thermal Ni(dmap)2/NH3/H2 ALD process for Ni on Ni(111), doses: 10 Pa for 2 s then 100 Pa for 10 s then 100 Pa for 10 s, with 5 s purges, dmap: 1-dimethylamino-2-propoxide
functional: a mean-field microkinetic model on optB88-vdW//rev-vdW-DF2 (worse than guessing on published processes)
remark: this model missed its lab check; the model has no sink for the precursor's carbon, so any that stays limits growth
minimum temperature of the ALD window, scanned from 50 to 400 °C: 200 °C